compound, symmetry, system, theory, remark, result, observed
Hf3NbO8, I-42m, "neutral O vacancy (4-fold site), 24-atom cell", GGA-PBEsol, doubtful, N(E) within ~0.4 eV of EF 0.326 states/eV per atom, -
ordered Cd0.5Zn0.5Te, "R3m, #160", "neutral cadmium antisite on the tellurium site (Cd_Te) (next to 3 Cd and 1 Zn), cell size N_atoms = 28", PBE+D3(BJ), -, computed widest DOS gap near the Fermi level EF 0.981 eV; computed HOMO-LUMO gap 0.000 eV, -
ordered Si0.5Ge0.375Sn0.125, "P3m1, #156", -, GGA-PBEsol, -, cell length a 3.976 Å; c-axis length 13.22 Å, -
Cd5S3SeTe, "R3m, #160", "(11-20) facet, d_slab = 4.2 Å", PET-OMat-S (machine-learned potential), -, E_surf 0.20 J m-2, -
InGaNSb, R3m, -, PET-MAD-S 1.6 (machine-learned potential), -, elastic modulus C44 20.44 GPa, -
L12 Fe3Ni, Pm-3m, -, GGA-PBEsol, -, cell length a 3.485 Å, -
RbNaH2O2, "Pm, #6", "silver dopant on a sodium site (Ag_Na), substitution level 1/6", GGA-PBEsol, -, substitutional energy 1.89 eV, -
Pt, -, "slab model of the (001) surface, around 10 Å in thickness", GGA-PBEsol, -, work function Φ 5.83 eV, -
Ti3Se4, "P6_3/m, #176", "neutral vacant selenium site (Va_Se) (6-fold site), 28-site supercell, μ_Ti at the Ti-rich limit", GGA-PBE, -, defect formation energy 1.29 eV, -
cubic Co3O4, -, "neutral vacant cobalt site (Va_Co) (4-fold site), 28-site supercell, μ_O at the O-rich limit", GGA-PBEsol, not the ground state, defect formation energy -1.26 eV, -
1T-PtSe2, P-3m1, "neutral Se-on-Pt antisite, under -2% of biaxial strain in the (0001) plane, 27-atom cell, Pt-rich", PBE+D3(BJ), -, defect formation energy 2.17 eV, -
GaAl4PAs4, "R3m, #160", "(11-20) facet, d_slab = 8.0 Å", r²SCAN, -, E_vac − E_CBM 4.12 eV, -
cubic Mg2Ge, -, "aluminum dopant on a germanium site (Al_Ge), substitution level 1/8", HSEsol, -, computed HOMO-LUMO gap 0.000 eV, -
ordered CdS0.8Se0.2, "Cm, #8", "nitrogen dopant on a sulfur site (N_S) (site 1 of 4), substitution level 1/12", r²SCAN, -, cell length a 7.171 Å; cell length b 4.142 Å; c-axis length 17.17 Å; mean dopant-site bond length (CN = 4) 2.183 Å; relative change in mean atomic volume -3.102 %, -
InGa2As3, Imm2, -, SevenNet-0 (machine-learned potential), -, formation energy from the elements -0.30 eV per atom, -
AlB2-type HfB2, "P6/mmm, #191", -, GGA-PBEsol, -, compression modulus 262 GPa, bulk modulus 222 GPa
NbMoSi4, "Cmmm, #65", "(100) facet, d_slab = 4.6 Å", PET-MAD-S 1.6 (machine-learned potential), -, E_surf 2.03 J m-2, -
CeNi2SiGe, "I4mm, #107", -, GGA-PBE, without LO-TO splitting, maximum zone-center phonon frequency (no LO-TO splitting) 337 cm^-1, -
SnSi2, "I-4m2, #119", "(100) facet, H-terminated 4.1 Å slab", GGA-PBEsol, -, IP 4.81 eV, -
KAgSb2S4, "C2, #5", "(100) facet, d_slab = 10.2 Å", r²SCAN, -, mean nearest-neighbor separation 2.531 Å; extent of the slab's atomic coordinates along the surface normal 10.12 Å; shortest nearest-neighbor distance 2.414 Å, -
Hf2TaNbN4, P-6m2, "Sn substituting for Hf, 1 in 8", r²SCAN, -, N(E) within ~0.4 eV of EF 0.332 states/eV per atom, -
InAl2P2As, Imm2, -, PET-OMat-S (machine-learned potential), -, θD^el 376.2 K, -
AuCl, "I4_1/amd, #141", -, PET-MAD-S 1.6+D3(BJ) (machine-learned potential), -, volume 24.3 Å3/atom, -
MgZn2S3, "Cm, #8", "(010) facet, d_slab = 5.7 Å", SCAN, -, IP 6.01 eV, -